ZnSnP2 (Pna21) | HSE06 | calculated E_g: 1.72 eV; vs measured: ZnSnP2 (chalcopyrite, I-42d): band gap = 1.45 eV
magnesium zinc selenide MgZn3Se4 (#121) | G0W0 with spin-orbit coupling | calculated E_g: 3.07 eV
CaGe2O5 (#55) | HSE06 | calculated E_g: 4.89 eV
Ca2GeS4 (#62) | G0W0 with spin-orbit coupling | calculated E_g: 4.53 eV
magnesium zinc sulfide MgZnS2 (#33) | HSE06 | calculated E_g: 3.96 eV
protactinium niobium oxide PaNbO5 (#57) | HSE06 | calculated E_g: 4.14 eV
Ca2SeS (#166) | HSE06 | calculated E_g: 3.08 eV
Cs2LiScF6 (Fm-3m) | HSE06 | calculated E_g: 9.14 eV
Bi6PtIr7Sb3S7 (#146) | r2SCAN+rVV10 | calculated E_g: 0.35 eV
calcium rhenium oxide CaRe2O8 (#198) | r2SCAN | calculated E_g: 4.76 eV
AuZnCuSiTe4 (#82) | HSE06+D3 | calculated E_g: 0.92 eV
Zr5BSb3 (P63/mcm) | PBEsol | calculated E_g: 0.00 eV